P substituting for S (site 3 of 4) in MoReS4 (space group P-1) (1 in 16) was studied in LDA, where its density of states within about 0.4 eV of the Fermi level equals 0.359 states/eV per atom.

Within HSE06@PBE, the (0001) facet of Si$_3$As$_3$N (space group P6$_3$/m) (film thickness 5.7 Å) is found to have a theoretical smallest direct gap of 1.672 eV.

ZnTlY$_3$As$_4$ (space group P$\bar{4}$3m) was studied in rev-vdW-DF2, where its hole mass (harmonic mean over directions) equals 0.786 m_e.

The (001) facet of Si (d$_{slab}$ = 6.8 Å, hydrogen termination) was studied in HSE06@PBE, where its electron affinity equals 3.3 eV.